[r2SCAN+D3(BJ)-ATM] Sc2ZnO4 (space group R3m): theoretical smallest direct gap = 3.599 eV